DFT results

[PBE0-D3(BJ)//ωB97X-D3(BJ)] gas-phase dissociative ionization e⁻ + allyl → C2H3 + CH2⁺ + 2 e⁻, parent molecule: allyl radical (remark: not checked against measurements): E_th (thermochemical, 0 K) = 15.81 eV
[B2GP-PLYP-D3(BJ)//ωB97X-D3(BJ)] gas-phase ion-pair formation e⁻ + SnEtCl2 → SnCl2⁻ + C2H5⁺ + e⁻ (remark: not checked against measurements): E_th (thermochemical, 0 K) = 7.33 eV
[r2SCAN-D4//ωB97X-D3(BJ)] gas-phase ion-pair formation e⁻ + InMe(iBu) → InMe⁻ + iBu⁺ (rearranged) + e⁻ (remark: not checked against measurements): E_th (thermochemical, 0 K) = 7.09 eV
[PBE0-D3(BJ)//ωB97X-D3(BJ)] the gas-phase ion-pair formation e⁻ + ZnMeBr → ZnBr⁻ + CH3⁺ + e⁻ (remark: not checked against measurements): E_th (thermochemical, 0 K) = 10.89 eV
[B2GP-PLYP-D3(BJ)//ωB97X-D3(BJ)] gas-phase ion-pair formation e⁻ + Co(acac) → Co⁺ + acac⁻ + e⁻, acac: acetylacetonato (remark: not checked against measurements; spin-contaminated; an electronic state is unsure): E_th (thermochemical, 0 K) = 7.88 eV
[r2SCAN-D4//ωB97X-D3(BJ)] I-loss channel forming CFBr₂⁻ in DEA to gaseous CFBr₂I (remark: not checked against measurements): E_th (thermochemical, 0 K) = -0.59 eV
[r2SCAN-D4//ωB97X-D3(BJ)] gas-phase ion-pair formation e⁻ + ZnEt(SH) → ZnEt⁺ + SH⁻ + e⁻ (remark: not checked against measurements): E_th (thermochemical, 0 K) = 8.47 eV
[B2GP-PLYP-D3(BJ)//ωB97X-D3(BJ)] CaF + F⁺ + 2e⁻ channel in the electron ionization of gas-phase CaF₂ (remark: not checked against measurements): E_th (thermochemical, 0 K) = 23.30 eV
[r2SCAN-D4//ωB97X-D3(BJ)] gas-phase ion-pair formation e⁻ + MoCl4(PMe3) → MoCl3(PMe3)⁺ + Cl⁻ + e⁻ (remark: not checked against measurements): E_th (thermochemical, 0 K) = 6.31 eV
[B2GP-PLYP-D3(BJ)//ωB97X-D3(BJ)] the gas-phase dissociative electron attachment e⁻ + i-C3F7 → CF3CF + CF3⁻, parent molecule: heptafluoroisopropyl radical (remark: not checked against measurements): E_th (thermochemical, 0 K) = 2.09 eV
[ωB97M-V//ωB97X-D3(BJ)] gas-phase DEA reaction WHCl₂ + e⁻ → WCl₂ + H⁻ (remark: not checked against measurements; a ground state's spin is unsure): E_th (thermochemical, 0 K) = 2.24 eV
[ωB97M-V//ωB97X-D3(BJ)] the gas-phase dissociative electron attachment e⁻ + GaMe(OH) → GaMe + OH⁻ (remark: not checked against measurements): E_th (thermochemical, 0 K) = 1.13 eV
[r2SCAN-D4//ωB97X-D3(BJ)] electron-impact cracking of SnH₂(PH₃) gas to SnH(PH₃)⁺ + H + 2e⁻ (remark: not checked against measurements): E_th (thermochemical, 0 K) = 9.16 eV
[PBE0-D3(BJ)//ωB97X-D3(BJ)] electron-impact ion-pair formation from gas-phase SnCl₃(NCO) yielding SnCl₃⁺ and NCO⁻ (remark: not checked against measurements): E_th (thermochemical, 0 K) = 8.68 eV
[PBE0-D3(BJ)//ωB97X-D3(BJ)] reaction BF(OH)(g) + e⁻ → BF⁺(g) + OH(g) + 2e⁻ (remark: not checked against measurements): E_th (thermochemical, 0 K) = 15.09 eV
[B2GP-PLYP-D3(BJ)//ωB97X-D3(BJ)] reaction Ir(SiH₃)(CO)₂(g) + e⁻ → Ir(CO)₂⁺(g) + SiH₃(g) + 2e⁻ (remark: not checked against measurements; a ground state's spin is unsure): E_th (thermochemical, 0 K) = 11.55 eV